Computed values

Task: estimate the Quantum ESPRESSO (PBE, equivalent core) result for the HO/F-terminated Si dimer (HO–Si–Si–F).
Answer: right-atom Si 2p core level shift 0.98 eV